Calculated properties

BaAgZnAs2 (I-4m2), on the lattice of BaCuZnAs2
functional: DFT-LDA
theoretical energy gap: 0.00 eV

ordered Cd0.25Zn0.75Se0.25Te0.75 (R3m)
functional: PET-OMAD-S (machine-learned potential)
lowest zone-centre optic mode frequency (negative when imaginary): 29.72 1/cm

Rb2KBr3 (P-3m1)
functional: PET-MAD-S 1.6 (machine-learned potential)
average volume per atom: 39.8 Å³ per atom

HfRhBi (F-43m)
functional: rSCAN
average volume per atom: 21.7 Å³ per atom

BaAl2B2O7 (R32)
functional: GGA-PBEsol
total (electronic + ionic) dielectric constant: 6.0

In3BP4 (P-4m2)
functional: r²SCAN
remark: doubtful
me*: 0.26 m_0

TiTa4Mo (C2/m), -0.75% uniaxial strain along [100]
functional: r²SCAN
lowest zone-centre optic mode frequency (negative when imaginary): 104.0 1/cm

PtAg3 (Pm-3m), +2% uniaxial strain along [001]
functional: DFT-LDA
lowest zone-centre optic mode frequency (negative when imaginary): 117.8 1/cm

ordered IrPTe0.75S0.25 (R3), +3% biaxial strain in the (0001) plane
functional: HISS
theoretical smallest direct gap: 2.541 eV
energy relative to the unstrained structure: 30.82 meV/atom
average in-plane stress (tensile positive): 8.992 GPa

Pt7Ni2 (P-31m), +1.6% biaxial strain in the (11-20) plane
functional: GGA-PBEsol
net magnetization: 0.36 μB per atom

ScCd3AlO6 (R3m)
functional: GGA-PBEsol
theoretical energy gap: 0.66 eV

HfCoGe2 (P4/nmm), +1.5% biaxial strain in the (110) plane
functional: HSE
remark: without LO-TO splitting
highest optical phonon frequency at Γ: 321 1/cm

PdNiGe (P4/nmm), +1.5% uniaxial strain along [110], other dimensions held
functional: r²SCAN
lowest zone-centre optic mode frequency (negative when imaginary): 93.55 1/cm

BaCa2Zn (P4/mmm)
functional: HSE
average DOS within approximately ±0.2 eV of the Fermi level: 0.836 states/eV per atom
mean carrier speed at the Fermi energy: 3.612 10⁵ m/s
modulus of rigidity (Hill average): 10.52 GPa
Young's modulus (Voigt–Reuss–Hill average): 25.99 GPa
second-order elastic constant C11: 34.11 GPa
second-order elastic constant C12: 2.74 GPa

ScGeIO6 (P312)
functional: GGA-PBEsol
hole effective mass (harmonic mean over directions): 0.548 m_0

Sc2RuCo (Fm-3m)
functional: WC
average volume per atom: 15.3 Å³ per atom